{"compound": "KNaPRb", "space_group": "P6_3mc, #186", "method": "r²SCAN", "enthalpy of formation [eV atom⁻¹]": -0.38}
{"compound": "CHf2N3Zr2", "space_group": "P3m1, #156", "method": "r²SCAN", "enthalpy of formation [eV atom⁻¹]": -1.70}
{"compound": "FeHf2In", "space_group": "P4/mmm, #123", "method": "LDA", "enthalpy of formation [eV atom⁻¹]": -0.31}
{"compound": "HgSSn", "space_group": "P3m1, #156", "method": "LDA", "enthalpy of formation [eV atom⁻¹]": -0.28}
{"compound": "NbPbPt", "space_group": "P-62m, #189", "method": "PET-OMAD-S (machine-learned potential)", "enthalpy of formation [eV atom⁻¹]": 0.08}
{"compound": "Ca3O9SrTa2", "space_group": "P-3m1, #164", "method": "MS1", "enthalpy of formation [eV atom⁻¹]": -2.96}
{"compound": "AuIn2Ni2", "space_group": "I4mm, #107", "method": "HSE06", "remark": "doubtful: it relaxed to a cell whose proportions differ from the given one's by over 8%", "enthalpy of formation [eV atom⁻¹]": 0.07}
{"compound": "Co5Al4Ge", "space_group": "P4/mmm", "method": "PET-OMat-S (machine-learned potential)", "enthalpy of formation [eV atom⁻¹]": -0.50}
{"compound": "Ge2MoTaTi2", "space_group": "Pmc2_1, #26", "method": "r²SCAN", "enthalpy of formation [eV atom⁻¹]": -0.56}
{"compound": "Mg2GePbP4", "space_group": "I-4", "method": "PBEsol", "enthalpy of formation [eV atom⁻¹]": -0.19}
{"compound": "AuNiZr2", "space_group": "Pmc2_1, #26", "method": "AM05", "remark": "doubtful: it includes the strain energy of another functional's geometry", "enthalpy of formation [eV atom⁻¹]": -0.46}
{"compound": "Cu2HgSeSnTe3", "space_group": "Cm, #8", "method": "rev-vdW-DF2", "remark": "doubtful: it includes the strain energy of another functional's geometry", "enthalpy of formation [eV atom⁻¹]": -0.13}